Simulation summary

- polar Pca2₁ phase of HfO₂ with 3.12 cat.% Mg and 3.12 cat.% W, no applied stress, random alloy modelled by one Hf₃₀MgWO₆₄ SQS, single-domain, axis convention: 1 the longest axis, 3 parallel to P on the fluorite-referenced branch: r²SCAN+rVV10 clamped-ion piezoelectric stress constant e33 0.61 C m⁻², piezoelectric tensor component e33, internal-displacement contribution -2.05 C m⁻², clamped-ion component C33 of the elastic tensor 455 GPa
- polar Pca2₁ phase of HfO₂ with 3.12 cat.% Mg and 6.25 cat.% Ta, no applied stress, random alloy modelled by one Hf₂₉Ta₂MgO₆₄ SQS, single-domain, axis convention: 1 the longest axis, 3 parallel to P on the fluorite-referenced branch: r²SCAN+rVV10 clamped-ion piezoelectric stress constant e33 0.61 C m⁻², piezoelectric tensor component e33, internal-displacement contribution -2.02 C m⁻², clamped-ion component C33 of the elastic tensor 456 GPa